DFT results

PBEsol gives the (100) surface of tetragonal Al3AsSb2 (space group I-4m2) (10.6 Å thick) an E_vac − E_CBM of 4.50 eV.
r²SCAN gives Pt_Fe (site 1 of 3) in tetragonal CoFe7 (space group I4/mmm) (1 of 28 replaced) a density of states N(E) averaged over approximately E_F ± 0.4 eV of 0.511 states/eV per atom, a spin polarisation in the vicinity of the Fermi level of -40.26 %, a net spin magnetic moment per cell of 78.3 μ_B and a maximum site-projected spin moment of 2.795 μ_B.
TM gives trigonal Bi2SrS6 (space group P-31m) a formation energy from the elements of -0.39 eV atom⁻¹.
PBEsol predicts that V_O^{×} (site 7 of 7) in triclinic CuGd2S2Te2O14 (space group P-1) (supercell size: 42 atoms) has a mean outward relaxation of the nearest neighbours around the defect of -0.249 Å and a maximum host-atom displacement Δr_max of 0.316 Å.
PBEsol predicts that hexagonal InRuSc (space group P-62m) has a C33 of 140.8 GPa, a C44 of 45.45 GPa and a Poisson's ratio (Voigt–Reuss–Hill average) of 0.425.
HSE06 gives Ni_Cu^{×} (4-fold site) in monoclinic NiCu2SiO5 (space group C2/m) (supercell size: 36 atoms) (remark: doubtful) a computed widest DOS gap near the Fermi level E_F of 3.014 eV, a computed HOMO-LUMO energy gap ΔE_HL of 3.014 eV, a net spin magnetic moment per cell of 13 μ_B and a maximum site-projected spin moment of 1.735 μ_B.
PBEsol gives trigonal LuLi2KSb2 (space group P-3m1) an atomic volume of 26.0 Å³/atom.
MACE-MPA-0 (machine-learned potential) predicts that monoclinic SnIn2Pd3Cu3Sb (space group Pm) has a B_0 of 88 GPa.